First-principles data

We ran r2SCAN+rVV10 on the band of the rock of CH3 bonded to N (the 3rd highest in wavenumber of 4 such; 2 modes per cell) at the reacting site after the step O-H* + SiMe2(NMe2)2 → O-SiMe(NMe2)2* + CH4 on amorphous SiO2 with a surface OH density of 4.1 nm⁻² (1.5 nm² surface cell) (remark: such values missed their lab check in r2SCAN+rVV10; one small patch, and a learned potential made the glass; the product may have lower forms) and found that its lowest harmonic frequency in the band is 1161 1/cm and its position of the band's highest-lying mode in the harmonic approximation is 1178 1/cm.
When the band of the antisymmetric C-H stretch of CH3 bonded to Al (2 modes per cell) at the reacting site after the step O-H* + AlMe3 → O-AlMe2* + CH4 on hydroxylated (-111) surface of monoclinic HfO2 with 2.3 terminal OH/nm² and 2.3 bridging OH/nm² (1.3 nm² surface cell) is calculated with r2SCAN+rVV10 (remark: such values missed their lab check in r2SCAN+rVV10; the product may have lower forms), the lowest harmonic frequency in the band is 3066 1/cm and the position of the band's highest-lying mode in the harmonic approximation is 3074 1/cm.
We ran r2SCAN+rVV10 on the band of the rock of CH3 bonded to N (the higher in wavenumber of 2 such; 3 modes per cell) at the reacting site after the step N-H* + Hf(NMe2)4 → N-Hf(NMe2)3* + HNMe2 on β-Si3N4(0001) surface terminated with 6.0 NH2 and 6.0 NH per nm² (1.5 nm² surface cell) (remark: such values missed their lab check in r2SCAN+rVV10; the product may have lower forms) and found that its lowest harmonic frequency in the band is 1251 1/cm, its position of the band's highest-lying mode in the harmonic approximation is 1267 1/cm, its harmonic vibrational frequency for an electric field normal to the surface is 1265 1/cm and its harmonic vibrational wavenumber for polarisation in the surface plane is 1258 1/cm.
When the band of the Pt-O stretch of O bonded to Pt and Ru (mixed with the symmetric Pt-O stretch of O bonded to three Pt; 2 modes per cell) at the reacting site after the step RuO4 → RuO3* + O* on bare Pt(111) (1.1 nm² cell) is calculated with r2SCAN+rVV10 (remark: such values missed their lab check in r2SCAN+rVV10; the product may have lower forms), the lowest harmonic frequency in the band is 449 1/cm and the position of the band's highest-lying mode in the harmonic approximation is 454 1/cm.
When the band of the rock of CH3 bonded to Si (mixed with the bend of OH bonded to Al; the higher in wavenumber of 2 such; 4 modes per cell) at the reacting site after the step O-H* + SiMe3(NMe2) → O-SiMe3* + HNMe2 on (OH + H)/AlN(10-10) at full coverage (one OH atop each surface Al, one H atop each surface N) (0.9 nm² surface cell) is calculated with r2SCAN+rVV10 (remark: the product may have lower forms), the lowest harmonic frequency in the band is 850 1/cm, the position of the band's highest-lying mode in the harmonic approximation is 868 1/cm, the harmonic vibrational frequency for an electric field normal to the surface is 867 1/cm and the harmonic vibrational wavenumber for polarisation in the surface plane is 853 1/cm.
When the band of the Si-H stretch of SiH bonded to three Si (4 modes per cell) beside the reacting site before the step GeCl4(g) → GeCl3* + Cl* (at two bonded surface atoms (bare Si and bare Si)) on otherwise H-covered Si(110) (1.3 nm² cell) is calculated with r2SCAN+rVV10, the lowest harmonic frequency in the band is 2132 1/cm, the position of the band's highest-lying mode in the harmonic approximation is 2155 1/cm, the harmonic vibrational frequency for an electric field normal to the surface is 2145 1/cm and the harmonic vibrational wavenumber for polarisation in the surface plane is 2140 1/cm.
When the band of the bend of OH bonded to two Sr (mixed with the Ti-O stretch of OH bonded to two Sr and Ti; skeletal bend at OH bonded to two Sr and Ti; 5 modes per cell) on hydroxylated tetragonal SrTiO3(001), SrO-ended, with 3.3 OH that bridge two Sr and 3.3 lattice OH per nm² (1.2 nm² surface cell) is calculated with r2SCAN+rVV10 (remark: such values missed their lab check in r2SCAN+rVV10; the real surface's full reconstruction is left out), the lowest harmonic frequency in the band is 452 1/cm and the position of the band's highest-lying mode in the harmonic approximation is 482 1/cm.
We ran r2SCAN+rVV10 on the band of the C-C stretch of CH3 bonded to C (mixed with the rock of CH3 bonded to C; the lower in wavenumber of 2 such; 2 modes per cell) at the reacting site after the step O-H* + Si(OEt)4 → O-Si(OEt)3* + EtOH on amorphous InGaZnO4 with a surface OH density of 6.9 nm⁻² (1.2 nm² surface cell) (remark: such values missed their lab check in r2SCAN+rVV10; one small patch, and a learned potential made the glass; the product may have lower forms) and found that its lowest harmonic frequency in the band is 928 1/cm and its position of the band's highest-lying mode in the harmonic approximation is 957 1/cm.
When the band of the up-and-down vibration of H bonded to three Ir (mixed with the in-plane vibration of H bonded to three Ir; 2 modes per cell) at the reacting site after the step SiH3* → SiH2* + H* (earlier: SiH4 dissociates at its bond to H) on bare Ir(111) (1.0 nm² cell) is calculated with r2SCAN+rVV10 (remark: such values missed their lab check in r2SCAN+rVV10; one H had left the Si atom beforehand, which the equation doesn't show; the product may have lower forms), the lowest harmonic frequency in the band is 1339 1/cm and the position of the band's highest-lying mode in the harmonic approximation is 1353 1/cm.
We ran r2SCAN+rVV10 on the band of the Si-O stretch of OH bonded to Si (the lower in wavenumber of 2 such; 3 modes per cell) at the reacting site after the step O-H* + Hf(NMe2)4 → O-Hf(NMe2)3* + HNMe2 on 4H-SiC(0001), with one OH on each top Si atom (1.0 nm² cell) (remark: an idealized termination; the product may have lower forms) and found that its lowest harmonic frequency in the band is 843 1/cm and its position of the band's highest-lying mode in the harmonic approximation is 871 1/cm.
When the band of the C-C stretch of CH bonded to two C and W (mixed with the bend of CH bonded to two C and three W; the lower in wavenumber of 2 such; 2 modes per cell) at the reacting site after the step RuCp2 → Ru(C5H5)* + C5H5* on clean W(110) surface (1.1 nm² surface cell) is calculated with r2SCAN+rVV10 (remark: such values missed their lab check in r2SCAN+rVV10; the product may have lower forms), the lowest harmonic frequency in the band is 924 1/cm and the position of the band's highest-lying mode in the harmonic approximation is 957 1/cm.
When the band of the umbrella of CH3 bonded to Si (3 modes per cell) at the reacting site after the step SiMe3(NMe2) → SiMe3* + NMe2* on Mo(110)-(2×1)-O with O in threefold hollows at half-monolayer coverage (1.1 nm² surface cell) is calculated with r2SCAN+rVV10 (remark: such values missed their lab check in r2SCAN+rVV10; the product may have lower forms), the lowest harmonic frequency in the band is 1260 1/cm and the position of the band's highest-lying mode in the harmonic approximation is 1271 1/cm.
When the band of the symmetric C-H stretch of CH3 bonded to Si (3 modes per cell) at the reacting site before the step O-SiMe3* + AlMe3 → O-AlMe2* + SiMe4 (earlier: SiMe3(NMe2) binds at O-H and loses NMe2 as HNMe2) on hydroxylated α-Al2O3(0001), with 15.3 bridging OH per nm² (1.4 nm² cell) is calculated with r2SCAN+rVV10 (remark: such values missed their lab check in r2SCAN+rVV10), the lowest harmonic frequency in the band is 2993 1/cm and the position of the band's highest-lying mode in the harmonic approximation is 3003 1/cm.
When the band of the bend of OH bonded to two Zr (the 3rd highest in wavenumber of 3 such; 3 modes per cell) at the reacting site before the step O-H* + MoO2Cl2 → O-MoO2Cl* + HCl on hydroxylated monoclinic ZrO2(001), with 7.5 bridging OH per nm² (1.1 nm² cell) is calculated with r2SCAN+rVV10 (remark: such values missed their lab check in r2SCAN+rVV10; less sure, as it couples to atoms that were held), the lowest harmonic frequency in the band is 572 1/cm and the position of the band's highest-lying mode in the harmonic approximation is 594 1/cm.
We ran r2SCAN+rVV10 on the band of the bend of GeH bonded to three Si (2 modes per cell) at the reacting site before the step O-H* + MoO2Cl2 → O-MoO2Cl* + HCl on Si0.5Ge0.5(100) with OH bonded to each dimer's Si and H bonded to its Ge, alternating from side to side along the dimer row (1.2 nm² surface cell) (remark: one random arrangement of the alloy) and found that its lowest harmonic frequency in the band is 548 1/cm and its position of the band's highest-lying mode in the harmonic approximation is 573 1/cm.
When the band of the antisymmetric deformation of CH3 bonded to Si (mixed with the antisymmetric deformation of CH3 bonded to N; umbrella of CH3 bonded to N; 7 modes per cell) at the reacting site after the step SiMe3(NMe2) → SiMe3* + NMe2* on Ru(0001) with a (2×2) O adlayer at quarter-monolayer coverage in hcp hollows (1.0 nm² surface cell) is calculated with r2SCAN+rVV10 (remark: such values missed their lab check in r2SCAN+rVV10; the product may have lower forms), the lowest harmonic frequency in the band is 1423 1/cm and the position of the band's highest-lying mode in the harmonic approximation is 1445 1/cm.